Calculated properties

Q: What does LDA give for ordered ZrSe1.75S0.25 in Cm, monoclinic (remark: doubtful: it includes the strain energy of another functional's geometry)?
A: The formation energy is -1.36 eV per atom.

Task: estimate the PBEsol result for BeGePAs in I212121.
Answer: formation energy -0.21 eV per atom

Q: What does SevenNet-0 (machine-learned potential) give for GaGeO3 in P-31m?
A: The formation energy is -1.63 eV per atom.

Q: What does optB88-vdW give for Y2AuO2 in I4/mmm?
A: The formation energy is -2.91 eV per atom.

Task: estimate the TM result for ordered Au2Te0.5Se2.5 in I4/m, tetragonal (remark: doubtful: it includes the strain energy of another functional's geometry).
Answer: formation energy 0.11 eV per atom

Q: What does PET-OMat-S (machine-learned potential) give for Ag2MnPbS4 in I-42m, tetragonal?
A: The formation energy is -0.29 eV per atom.

Q: What does HSE06 give for KLa2TaS4O2 in P-1, triclinic (remark: doubtful: it includes the strain energy of another functional's geometry)?
A: The formation energy is -2.29 eV per atom.

Q: What does PBEsol give for CaCu4As2 in R-3m?
A: The formation energy is -0.36 eV per atom.